Relaxed structures from a DFT study of these cases:
- Ca on Ga's site with added H near the interface of Al2O3 on GaN(0001)
- Ca on Ga's site near the interface of Al2O3 on GaN(0001)

They can include metastable forms and reference structures, such as a clean host or a free molecule. Learned potentials proposed many of the starting structures, and made any amorphous part.

A periodic cell (Al52CaGa74H5N75O79, charge +3, net moment 1 μB), relaxed in r2SCAN:
286
Lattice="11.4785 0 0 -0.4415 11.47 0 -0.3313 -0.3754 23.6772" pbc="T T T"
N 7.857 5.502 0.038
N 0.79 10.092 0.034
N 8.732 2.466 0.102
N 2.522 4.01 0.058
N 10.945 4.793 0.102
N 6.961 8.555 0.145
N 6.534 0.178 0.213
N 0.327 1.693 0.172
N 4.749 6.265 0.155
N 1.68 7.067 0.236
N 3.902 9.369 0.181
N 10.04 7.839 0.289
N 9.147 10.898 0.277
Ga 5.152 1.489 0.646
Ga 2.149 2.203 0.666
Ga 10.467 3.02 0.741
Ga 7.346 3.746 0.655
Ga 4.3 4.476 0.727
Ga 2.536 10.63 0.724
Ga 8.291 0.742 0.828
Ga 1.215 5.248 0.769
Ga 9.572 6.012 0.781
Ga 6.548 6.756 0.756
Ga 3.477 7.574 0.788
Ga 0.337 8.363 0.813
Ga 5.667 9.835 0.8
Ga 10.959 11.344 0.775
Ga 8.679 9.092 0.865
N 5.187 1.448 2.644
N 2.105 2.212 2.643
N 10.496 2.981 2.701
N 7.393 3.735 2.663
N 4.302 4.493 2.697
N 1.224 5.267 2.72
N 9.61 6.018 2.737
N 6.528 6.789 2.72
N 3.437 7.557 2.73
N 5.655 9.859 2.743
N 2.535 10.623 2.707
N 10.948 11.382 2.727
N 8.278 0.7 2.761
N 0.353 8.332 2.756
N 8.722 9.095 2.79
Ga 3.432 0.953 3.296
Ga 0.352 1.708 3.332
Ga 5.642 3.219 3.31
Ga 2.545 3.978 3.339
Ga 7.844 5.5 3.344
Ga 4.765 6.27 3.341
Ga 3.882 9.344 3.328
Ga 6.505 0.187 3.351
Ga 8.728 2.487 3.353
Ga 10.943 4.753 3.369
Ga 1.675 7.041 3.371
Ga 10.056 7.803 3.368
Ga 6.963 8.566 3.386
Ga 0.78 10.111 3.382
Ga 9.171 10.887 3.373
N 6.502 0.184 5.307
N 3.421 0.961 5.258
N 0.343 1.718 5.286
N 8.734 2.474 5.31
N 5.641 3.237 5.273
N 2.536 3.987 5.302
N 10.939 4.761 5.323
N 7.846 5.519 5.295
N 4.757 6.292 5.298
N 1.67 7.037 5.316
N 10.052 7.807 5.313
N 6.972 8.583 5.331
N 3.878 9.343 5.282
N 9.159 10.885 5.316
N 0.753 10.106 5.354
Ga 2.532 10.631 5.801
Ga 5.183 1.475 5.922
Ga 7.403 3.748 5.939
Ga 4.306 4.507 5.915
Ga 6.527 6.796 5.942
Ga 3.426 7.566 5.936
Ga 5.647 9.859 5.936
Ga 11.345 -0.043 5.974
Ga 8.274 0.69 5.952
Ga 2.092 2.211 5.954
Ga 10.497 2.981 5.966
Ga 1.218 5.264 5.98
Ga 9.601 6.034 5.961
Ga 0.327 8.29 5.989
Ga 8.748 9.097 5.962
H 3.863 11.037 7.433
N 2.939 10.748 7.75
N 11.284 0.047 7.876
N 8.264 0.684 7.901
N 5.191 1.482 7.885
N 2.082 2.208 7.926
N 10.492 3.001 7.922
N 7.415 3.749 7.883
N 4.31 4.506 7.858
N 1.218 5.232 7.948
N 9.584 6.018 7.907
N 6.541 6.812 7.885
N 3.421 7.551 7.894
N 0.33 8.172 7.894
N 8.788 9.094 7.913
N 5.674 9.866 7.899
Ga 8.732 2.46 8.535
Ga 5.656 3.256 8.501
Ga 4.778 6.28 8.491
Ga 7.022 8.601 8.515
Ga 6.521 0.209 8.565
Ga 3.453 1.074 8.644
Ga 0.305 1.722 8.613
Ga 2.571 3.985 8.55
Ga 10.897 4.771 8.583
Ga 7.842 5.524 8.562
Ga 1.666 7.014 8.583
Ga 10.082 7.769 8.588
Ga 3.97 9.253 8.586
Ga 9.181 10.901 8.56
Ca 0.933 10.16 8.708
N 5.626 3.249 10.418
N 4.779 6.319 10.408
N 6.998 8.659 10.442
N 6.471 0.242 10.502
N 8.731 2.448 10.468
N 2.601 3.968 10.506
N 7.809 5.525 10.517
N 10.072 7.743 10.548
N 3.829 9.366 10.499
N 9.207 10.885 10.517
N 3.372 0.908 10.565
N 0.336 1.655 10.618
N 10.872 4.751 10.551
N 1.69 7.024 10.573
Ga 1.219 5.203 11.028
N 0.789 9.996 11.027
Ga 7.384 3.717 11.058
Ga 4.378 4.553 11.079
Ga 6.512 6.861 11.08
Ga 3.481 7.561 11.122
Ga 8.782 9.105 11.112
Ga 5.651 9.911 11.069
Ga 8.261 0.677 11.182
Ga 5.151 1.528 11.187
Ga 2.109 2.224 11.241
Ga 10.452 2.95 11.152
Ga -0.152 -0.108 11.341
Ga 9.521 6.011 11.295
Ga 0.308 8.147 11.377
Ga 2.597 10.616 11.36
H 8.315 0.589 12.712
O 6.613 7.381 12.831
O 4.79 1.951 12.936
O 7.314 3.357 12.869
O 4.793 4.778 12.902
O 1.095 5.019 12.85
O 3.9 7.494 12.904
O 9.118 8.958 12.932
O 5.368 9.969 12.875
O 1.824 2.445 13.063
O 10.379 2.996 13.074
O 9.05 6.126 13.145
O -0.194 10.732 13.095
O 0.228 7.815 13.244
O 2.627 10.855 13.195
Al 8.165 7.67 13.679
Al 5.603 3.312 13.752
Al 0.482 3.586 13.812
Al 5.332 8.347 13.827
Al 8.713 2.902 13.899
Al 4.05 6.042 13.935
Al 0.855 6.341 14
Al 4.251 10.852 13.971
Al 10.58 9.15 14.16
Al 1.19 11.171 14.408
Al 2.826 2.425 14.56
O 8.637 1.325 14.747
O -0.29 5.197 14.841
O 2.459 6.168 14.77
Al 9.347 5.725 14.938
O 6.989 8.612 14.854
O 5.513 0.499 15.022
O 4.112 3.624 14.99
O 4.317 9.4 14.996
O 5.113 6.838 15.063
O 9.66 7.629 15.116
O 0.385 0.788 15.161
O 6.646 2.986 15.226
O 8.971 4.01 15.193
O 0.709 9.628 15.25
O 9.446 10.253 15.219
O 2.994 0.785 15.293
Al 10.12 0.515 15.399
O 1.344 3.153 15.368
Al 7.014 1.186 15.605
O 7.552 5.95 15.661
Al 7.961 9.645 15.953
Al 6.517 7.315 16.147
Al 7.456 4.229 16.294
Al 4.484 0.86 16.524
Al 2.447 6.513 16.508
Al -0.132 5.095 16.649
O 7.251 11.103 16.559
Al 0.621 2.002 16.654
Al 4.336 3.984 16.728
Al 4.095 9.168 16.687
O 10.32 1.491 16.844
O 0.744 6.58 16.808
O 2.616 8.229 16.844
Al 0.975 9.048 16.901
O 9.748 5.826 16.972
Al 9.614 7.609 17.051
O 7.969 8.279 17.094
O 6.141 1.453 17.216
O 3.809 2.394 17.284
O 5.913 4.549 17.36
O 3.208 5.221 17.428
O 5.337 8.048 17.362
O 10.755 8.909 17.44
O 0.042 3.599 17.531
O 3.979 10.765 17.468
O 8.49 3.833 17.781
Al 9.52 2.461 18.048
Al 7.131 0.369 18.085
O 1.51 1.408 18.126
O 1.549 9.846 18.472
Al 9.055 5.363 18.708
O 8.478 1.184 18.77
Al 3.287 2.326 18.968
O 9.689 7.217 19.01
Al 5.07 7.678 19.075
Al 10.272 9.327 19.116
Al 1.531 -0.021 19.197
Al 5.884 4.645 19.186
O 5.901 10.792 19.256
O -0.632 11.038 19.301
Al 0.304 3.469 19.392
O 2.135 3.679 19.391
Al 2.912 5.332 19.375
O 4.637 6.014 19.437
O 1.648 6.649 19.432
O 3.744 8.815 19.437
O 8.682 10.13 19.375
Al 4.09 10.657 19.367
O 10.546 2.209 19.501
O 10.688 4.957 19.494
O 3.39 0.607 19.603
Al 9.859 0.509 19.684
O 4.808 3.273 19.665
O 7.521 5.217 19.705
Al 1.936 8.45 19.652
Al -0.209 6.677 19.832
O 6.501 8.092 19.942
Al 7.11 9.688 19.866
O 0.102 8.515 20.087
O 1.575 -0.281 21.135
O 0.52 3.605 21.319
O 3.023 5.159 21.304
O 3.977 10.629 21.329
O 9.322 0.64 21.418
O 6.713 2.066 21.355
Al 5.229 2.94 21.522
O 5.799 4.766 21.538
O 2.031 8.643 21.475
O 3.407 2.289 21.555
O 8.942 3.86 21.576
Al 7.591 5.136 21.625
O 10.788 6.333 21.573
O 7.229 9.763 21.64
Al 3.161 0.461 21.653
O 8.017 6.919 21.732
O 4.828 7.647 21.748
Al 0.467 9.593 21.749
Al 2.227 3.646 21.826
O 10.021 9.271 21.753
Al 8.337 2.136 21.88
Al 10.593 4.526 21.875
Al 6.628 8.07 21.872
Al 4.474 5.9 21.955
Al 3.66 9.006 21.99
Al 9.622 7.535 22.134
Al 8.755 10.484 22.127
H -0.031 1.296 22.827
H 6.237 -0.224 22.868
H 1.341 6.721 22.892
N 3.086 0.513 23.646
N 5.256 2.869 23.646

A periodic cell (Al52CaGa74H5N75O79, charge +3, net moment 1 μB), relaxed in r2SCAN:
286
Lattice="11.4785 0 0 -0.4415 11.47 0 -0.3313 -0.3754 23.6772" pbc="T T T"
N 2.523 4.013 0.044
N 7.854 5.506 0.034
N 0.79 10.095 0.028
N 8.728 2.472 0.096
N 10.944 4.797 0.09
N 6.956 8.56 0.141
N 6.529 0.18 0.21
N 0.328 1.697 0.168
N 4.747 6.27 0.157
N 1.681 7.07 0.231
N 3.901 9.371 0.173
N 10.038 7.843 0.287
N 9.146 10.902 0.275
Ga 5.148 1.492 0.646
Ga 2.153 2.207 0.656
Ga 10.466 3.026 0.728
Ga 7.342 3.75 0.652
Ga 4.298 4.479 0.723
Ga 2.538 10.634 0.717
Ga 8.285 0.748 0.818
Ga 1.215 5.249 0.757
Ga 9.571 6.014 0.774
Ga 6.546 6.76 0.754
Ga 3.476 7.581 0.789
Ga 0.338 8.365 0.807
Ga 5.661 9.838 0.801
Ga 10.961 11.346 0.77
Ga 8.674 9.094 0.856
N 5.178 1.448 2.644
N 2.113 2.212 2.634
N 8.272 0.707 2.75
N 10.492 2.988 2.687
N 7.388 3.736 2.659
N 4.302 4.496 2.692
N 1.225 5.265 2.71
N 9.607 6.019 2.728
N 6.525 6.793 2.718
N 3.437 7.566 2.731
N 0.354 8.332 2.748
N 5.646 9.863 2.744
N 2.537 10.626 2.69
N 10.949 11.384 2.725
N 8.713 9.093 2.78
Ga 6.5 0.191 3.348
Ga 3.427 0.941 3.313
Ga 0.355 1.723 3.3
Ga 8.725 2.492 3.342
Ga 5.637 3.216 3.312
Ga 2.547 3.977 3.333
Ga 7.841 5.501 3.339
Ga 4.762 6.274 3.339
Ga 3.87 9.357 3.348
Ga 9.158 10.887 3.337
Ga 10.942 4.757 3.358
Ga 1.677 7.04 3.363
Ga 10.055 7.804 3.354
Ga 6.954 8.57 3.385
Ga 0.798 10.108 3.379
N 6.505 0.188 5.301
N 3.415 0.948 5.268
N 0.344 1.737 5.256
N 8.737 2.476 5.302
N 5.636 3.227 5.273
N 2.538 3.985 5.295
N 10.94 4.764 5.314
N 7.841 5.517 5.29
N 4.756 6.293 5.294
N 1.671 7.035 5.305
N 10.046 7.805 5.295
N 6.961 8.589 5.329
N 3.866 9.355 5.296
N 0.762 10.116 5.335
N 9.138 10.879 5.288
Ga 11.326 -0.036 5.803
Ga 8.27 0.694 5.936
Ga 5.17 1.455 5.936
Ga 7.396 3.744 5.933
Ga 4.308 4.507 5.912
Ga 9.599 6.031 5.947
Ga 6.524 6.799 5.936
Ga 3.423 7.573 5.938
Ga 8.742 9.087 5.941
Ga 5.627 9.873 5.944
Ga 2.1 2.209 5.952
Ga 10.498 2.988 5.953
Ga 1.222 5.263 5.97
Ga 0.328 8.299 5.961
Ga 2.549 10.639 5.957
H 0.438 11.283 7.641
N -0.097 0.074 7.801
N 0.301 8.078 7.846
N 8.329 0.662 7.891
N 5.197 1.461 7.882
N 2.11 2.19 7.923
N 10.502 2.992 7.915
N 7.411 3.729 7.878
N 4.322 4.516 7.854
N 1.231 5.2 7.94
N 9.569 5.984 7.895
N 6.548 6.815 7.879
N 3.426 7.577 7.893
N 8.801 9.082 7.897
N 5.665 9.877 7.891
N 2.617 10.667 7.862
Ga 6.532 0.204 8.537
Ga 8.739 2.457 8.529
Ga 5.645 3.236 8.493
Ga 2.601 3.959 8.545
Ga 4.778 6.305 8.484
Ga 1.686 6.979 8.549
Ga 7.005 8.608 8.505
Ga 3.89 9.381 8.516
Ga 9.199 10.858 8.547
Ga 3.455 0.916 8.582
Ga 0.345 1.793 8.633
Ga 10.901 4.766 8.573
Ga 7.828 5.507 8.554
Ga 10.062 7.717 8.57
Ca 0.836 9.863 8.993
N 5.639 3.256 10.41
N 4.793 6.329 10.402
N 7.019 8.671 10.432
N 6.506 0.248 10.481
N 8.749 2.451 10.461
N 2.615 3.977 10.503
N 10.885 4.754 10.544
N 7.819 5.528 10.512
N 10.096 7.748 10.542
N 3.834 9.391 10.477
N 9.274 10.881 10.487
N 3.396 0.906 10.553
N 0.355 1.658 10.62
N 1.693 7.048 10.561
Ga 1.235 5.213 11.02
Ga 5.653 9.92 11.043
Ga 7.394 3.716 11.051
Ga 4.394 4.562 11.07
Ga 6.526 6.871 11.073
Ga 3.499 7.59 11.094
Ga 8.803 9.107 11.105
Ga 8.29 0.674 11.158
Ga 5.164 1.527 11.162
Ga 2.148 2.223 11.231
Ga 10.466 2.957 11.153
N 0.805 9.996 11.205
Ga 9.531 6.009 11.29
Ga -0.129 -0.089 11.4
Ga 0.313 8.121 11.446
Ga 2.635 10.639 11.393
H 8.404 0.548 12.684
O 1.096 5.033 12.845
O 6.638 7.396 12.823
O 4.822 1.936 12.922
O 7.33 3.352 12.86
O 4.809 4.777 12.897
O 3.924 7.511 12.883
O 9.145 8.976 12.927
O 5.387 9.987 12.857
O 1.839 2.449 13.055
O 10.391 2.999 13.073
O 9.069 6.139 13.141
O -0.205 10.769 13.161
O 2.646 10.876 13.23
O 0.234 7.81 13.289
Al 5.614 3.303 13.744
Al 8.189 7.688 13.677
Al 0.496 3.593 13.805
Al 5.354 8.367 13.812
Al 8.722 2.909 13.901
Al 4.079 6.06 13.909
Al 0.875 6.337 14.023
Al 4.282 10.871 13.965
Al 10.591 9.175 14.187
Al 1.206 11.178 14.449
Al 2.83 2.428 14.56
O 8.647 1.327 14.742
O -0.278 5.197 14.846
O 2.495 6.162 14.753
O 7.006 8.628 14.847
Al 9.36 5.734 14.937
O 5.522 0.517 15.029
O 4.13 3.606 14.988
O 4.351 9.417 14.989
O 5.131 6.852 15.05
O 9.654 7.643 15.118
O 0.406 0.794 15.214
O 6.663 2.994 15.218
O 8.975 4.024 15.189
O 9.454 10.271 15.242
O 3 0.802 15.316
O 0.718 9.623 15.265
Al 10.134 0.536 15.414
O 1.355 3.164 15.357
Al 7.025 1.199 15.607
O 7.567 5.964 15.672
Al 7.963 9.661 15.957
Al 6.526 7.331 16.14
Al 7.458 4.243 16.288
Al 4.489 0.876 16.527
Al 2.489 6.53 16.484
O 7.25 11.116 16.563
Al 0.632 2.035 16.666
Al 4.335 3.985 16.723
Al -0.1 5.136 16.65
O 0.768 6.65 16.733
Al 4.118 9.188 16.678
O 10.315 1.554 16.836
O 2.654 8.238 16.836
Al 0.979 8.991 16.898
O 9.775 5.84 16.977
Al 9.602 7.619 17.054
O 7.964 8.296 17.099
O 6.149 1.474 17.218
O 3.81 2.403 17.296
O 5.912 4.555 17.352
O 3.201 5.224 17.418
O 5.348 8.058 17.358
O 10.753 8.904 17.444
O 0.11 3.65 17.536
O 3.994 10.778 17.47
O 8.489 3.853 17.779
Al 7.121 0.376 18.087
O 1.509 1.431 18.146
Al 9.487 2.467 18.058
O 1.547 9.835 18.463
Al 9.057 5.375 18.713
O 8.471 1.184 18.777
Al 3.29 2.331 18.98
O 9.68 7.219 19.017
Al 5.073 7.684 19.069
Al 10.278 9.342 19.113
Al 1.538 -0.023 19.186
Al 5.883 4.65 19.178
O 5.904 10.794 19.259
O -0.629 11.052 19.287
Al 0.312 3.477 19.387
O 2.147 3.689 19.411
Al 2.911 5.344 19.371
O 4.636 6.019 19.423
O 1.635 6.655 19.41
O 3.746 8.817 19.438
O 8.688 10.139 19.377
Al 4.094 10.658 19.368
O 10.538 2.226 19.488
O 10.683 4.962 19.508
O 3.393 0.605 19.599
Al 1.936 8.454 19.649
Al 9.864 0.518 19.684
O 4.817 3.277 19.666
O 7.517 5.223 19.704
Al -0.217 6.686 19.839
O 6.503 8.096 19.939
Al 7.116 9.691 19.863
O 0.099 8.522 20.088
O 1.577 -0.284 21.127
O 0.517 3.604 21.314
O 3.018 5.179 21.302
O 3.979 10.63 21.327
O 9.328 0.649 21.416
O 6.712 2.067 21.351
O 3.408 2.292 21.542
Al 5.231 2.945 21.519
O 5.795 4.772 21.539
O 2.031 8.64 21.471
Al 3.161 0.462 21.647
O 8.936 3.865 21.571
Al 7.587 5.141 21.625
O 10.79 6.343 21.577
O 7.232 9.767 21.637
O 8.016 6.924 21.731
O 4.83 7.649 21.743
Al 0.468 9.594 21.747
Al 2.228 3.654 21.807
O 10.02 9.277 21.752
Al 8.335 2.142 21.876
Al 10.591 4.531 21.861
Al 6.627 8.075 21.869
Al 4.472 5.906 21.96
Al 3.661 9.006 21.985
Al 9.62 7.542 22.132
Al 8.756 10.49 22.125
H -0.028 1.298 22.822
H 6.226 -0.223 22.864
H 1.348 6.725 22.887
N 3.087 0.516 23.635
N 5.254 2.871 23.642

A periodic cell (Al52CaGa74H5N75O79, charge +4), relaxed in r2SCAN:
286
Lattice="11.4785 0 0 -0.4415 11.47 0 -0.3313 -0.3754 23.6772" pbc="T T T"
N 2.53 4.007 0.039
N 7.861 5.499 0.044
N 0.795 10.088 0.032
N 8.737 2.465 0.11
N 10.945 4.788 0.09
N 6.969 8.553 0.146
N 6.547 0.172 0.209
N 0.334 1.689 0.172
N 4.756 6.266 0.154
N 1.685 7.068 0.228
N 3.91 9.364 0.169
N 10.044 7.838 0.296
N 9.156 10.898 0.278
Ga 5.163 1.48 0.635
Ga 2.157 2.201 0.655
Ga 10.477 3.018 0.74
Ga 7.354 3.745 0.662
Ga 4.302 4.479 0.71
Ga 1.216 5.249 0.747
Ga 2.542 10.623 0.712
Ga 8.301 0.738 0.832
Ga 9.579 6.01 0.78
Ga 6.553 6.758 0.756
Ga 3.48 7.576 0.783
Ga 0.343 8.364 0.817
Ga 5.669 9.832 0.794
Ga 10.969 11.34 0.779
Ga 8.684 9.095 0.868
N 5.213 1.44 2.629
N 2.126 2.205 2.637
N 10.512 2.974 2.703
N 7.41 3.729 2.669
N 4.325 4.49 2.676
N 1.23 5.265 2.699
N 9.624 6.012 2.736
N 6.542 6.787 2.719
N 3.448 7.552 2.724
N 5.664 9.852 2.737
N 2.549 10.608 2.686
N 10.969 11.375 2.733
N 8.301 0.694 2.765
N 0.366 8.333 2.76
N 8.733 9.094 2.793
Ga 6.526 0.177 3.344
Ga 3.46 0.926 3.269
Ga 0.37 1.701 3.325
Ga 5.654 3.209 3.303
Ga 2.562 3.986 3.299
Ga 7.858 5.498 3.343
Ga 4.778 6.268 3.333
Ga 3.89 9.341 3.334
Ga 8.745 2.482 3.357
Ga 10.956 4.747 3.367
Ga 1.687 7.035 3.363
Ga 10.069 7.799 3.365
Ga 6.973 8.565 3.386
Ga 0.81 10.108 3.404
Ga 9.194 10.881 3.379
N 3.478 0.931 5.212
N 6.537 0.169 5.295
N 0.385 1.718 5.295
N 8.756 2.466 5.319
N 5.655 3.224 5.265
N 2.564 4.014 5.256
N 10.95 4.746 5.327
N 7.858 5.514 5.294
N 4.774 6.288 5.288
N 1.68 7.027 5.306
N 10.062 7.798 5.308
N 6.983 8.58 5.33
N 3.897 9.331 5.278
N 9.194 10.879 5.325
N 0.797 10.113 5.369
Ga 2.183 2.22 5.81
Ga 8.297 0.678 5.949
Ga 5.214 1.446 5.916
Ga 7.411 3.742 5.926
Ga 4.327 4.506 5.9
Ga 6.537 6.793 5.935
Ga 3.435 7.561 5.931
Ga 5.648 9.86 5.939
Ga 2.601 10.638 5.917
Ga 11.384 -0.045 5.977
Ga 10.523 2.966 5.968
Ga 1.229 5.258 5.968
Ga 9.614 6.025 5.958
Ga 0.344 8.291 5.972
Ga 8.76 9.087 5.952
N 2.328 2.197 7.784
N 4.299 4.505 7.847
N 2.779 10.68 7.803
N 11.254 0.045 7.895
N 8.27 0.672 7.905
N 5.254 1.472 7.863
H 1.467 1.665 7.877
N 10.449 3.004 7.941
N 7.382 3.759 7.874
N 1.21 5.2 7.941
N 9.571 5.994 7.907
N 6.532 6.801 7.879
N 3.422 7.554 7.885
N 0.304 8.101 7.867
N 8.773 9.063 7.909
N 5.677 9.858 7.89
Ga 6.519 0.182 8.545
Ga 8.644 2.474 8.531
Ga 5.627 3.249 8.493
Ga 2.573 3.98 8.543
Ga 4.764 6.287 8.482
Ga 6.995 8.579 8.516
Ga 3.911 9.331 8.52
Ga 3.566 0.894 8.575
Ga 10.888 4.77 8.599
Ga 7.826 5.524 8.564
Ga 1.675 6.997 8.568
Ga 10.066 7.737 8.589
Ga 9.133 10.843 8.564
Ca 0.845 10.081 8.755
Ga -0.168 1.612 8.866
N 5.607 3.244 10.413
N 4.766 6.307 10.403
N 6.982 8.652 10.441
N 6.463 0.238 10.491
N 3.365 0.893 10.526
N 8.718 2.444 10.471
N 2.577 3.949 10.488
N 7.796 5.524 10.52
N 10.062 7.739 10.549
N 3.823 9.366 10.469
N 9.2 10.875 10.528
N 10.855 4.748 10.566
N 1.682 7.014 10.561
N 0.269 1.636 10.711
Ga 1.208 5.198 11.031
N 0.778 9.983 11.041
Ga 7.359 3.718 11.06
Ga 4.357 4.543 11.076
Ga 6.492 6.855 11.09
Ga 3.473 7.574 11.1
Ga 8.763 9.091 11.124
Ga 5.623 9.908 11.06
Ga 8.243 0.667 11.183
Ga 5.125 1.516 11.173
Ga 2.107 2.199 11.215
Ga 10.405 2.984 11.236
Ga 9.507 6.018 11.31
Ga 2.571 10.602 11.345
Ga 11.316 -0.178 11.434
Ga 0.308 8.152 11.386
H 8.304 0.578 12.717
O 6.609 7.386 12.835
O 4.764 1.944 12.928
O 7.301 3.35 12.862
O 4.78 4.772 12.897
O 1.09 5.016 12.85
O 3.904 7.508 12.884
O 9.107 8.959 12.94
O 5.351 9.987 12.866
O 1.815 2.432 13.035
O 10.36 3.011 13.122
O 9.045 6.124 13.156
O 0.214 7.806 13.244
O -0.254 10.749 13.196
O 2.603 10.848 13.187
Al 8.16 7.671 13.695
Al 5.593 3.3 13.753
Al 0.492 3.587 13.824
Al 5.326 8.371 13.824
Al 8.675 2.912 13.941
Al 4.057 6.06 13.912
Al 0.86 6.345 14
Al 4.226 10.875 13.969
Al 10.571 9.157 14.186
Al 1.183 11.134 14.444
Al 2.841 2.389 14.519
O 8.646 1.311 14.745
O 2.472 6.161 14.753
O -0.271 5.205 14.861
O 6.98 8.623 14.856
O 5.524 0.51 15.011
O 4.129 3.581 14.985
Al 9.357 5.733 14.954
O 4.315 9.419 14.992
O 5.105 6.849 15.059
O 9.641 7.635 15.124
O 0.416 0.767 15.234
O 6.682 2.982 15.203
O 8.97 4.028 15.214
O 3.023 0.755 15.273
O 1.374 3.13 15.346
O 0.706 9.579 15.264
O 9.441 10.261 15.253
Al 10.14 0.525 15.416
Al 7.023 1.178 15.605
O 7.552 5.964 15.676
Al 7.949 9.653 15.961
Al 6.507 7.326 16.148
Al 7.447 4.242 16.294
Al 4.491 0.864 16.518
Al 2.486 6.53 16.483
O 7.235 11.107 16.568
Al 0.637 2.042 16.671
Al 4.312 3.972 16.718
Al -0.097 5.163 16.666
O 0.76 6.69 16.749
Al 4.109 9.188 16.685
O 10.315 1.577 16.822
O 2.659 8.228 16.852
Al 0.96 8.934 16.898
O 9.768 5.841 16.985
Al 9.582 7.619 17.069
O 7.947 8.291 17.105
O 6.143 1.472 17.209
O 3.797 2.385 17.284
O 5.894 4.542 17.34
O 3.181 5.212 17.416
O 5.339 8.058 17.365
O 0.144 3.672 17.533
O 10.732 8.903 17.451
O 3.994 10.778 17.476
O 8.476 3.853 17.788
Al 7.108 0.372 18.088
Al 9.468 2.461 18.054
O 1.511 1.432 18.154
O 1.535 9.817 18.461
Al 9.049 5.371 18.721
O 8.462 1.176 18.775
Al 3.27 2.314 18.964
O 9.667 7.206 19.027
Al 5.07 7.681 19.074
Al 10.279 9.349 19.117
Al 1.537 -0.036 19.183
Al 5.875 4.643 19.162
O 5.901 10.793 19.267
O -0.63 11.056 19.29
Al 0.308 3.474 19.384
O 2.149 3.679 19.431
Al 2.904 5.34 19.372
O 4.632 6.011 19.421
O 1.626 6.647 19.415
O 8.689 10.14 19.391
Al 4.093 10.654 19.374
O 10.529 2.228 19.475
O 10.675 4.954 19.518
O 3.744 8.814 19.454
O 3.387 0.598 19.604
Al 9.86 0.519 19.685
O 4.819 3.263 19.656
O 7.503 5.218 19.706
Al 1.93 8.448 19.651
Al -0.226 6.682 19.846
O 6.503 8.093 19.942
Al 7.114 9.689 19.866
O 0.091 8.517 20.094
O 1.576 -0.292 21.131
O 0.511 3.591 21.316
O 3.017 5.177 21.303
O 3.981 10.629 21.332
O 9.327 0.65 21.421
O 6.704 2.053 21.378
Al 5.221 2.942 21.497
O 5.79 4.759 21.549
O 2.028 8.631 21.475
Al 3.161 0.456 21.645
O 3.417 2.287 21.553
O 8.928 3.858 21.575
Al 7.581 5.136 21.618
O 10.788 6.336 21.585
O 7.232 9.763 21.643
O 8.015 6.915 21.737
O 4.835 7.643 21.745
Al 0.467 9.587 21.749
Al 2.226 3.647 21.792
O 10.021 9.272 21.763
Al 8.339 2.137 21.886
Al 10.586 4.524 21.854
Al 6.63 8.07 21.867
Al 4.473 5.902 21.954
Al 3.662 9 21.974
Al 9.62 7.537 22.138
Al 8.758 10.487 22.124
H -0.027 1.292 22.826
H 6.251 -0.23 22.863
H 1.345 6.734 22.884
N 3.094 0.509 23.64
N 5.27 2.862 23.652
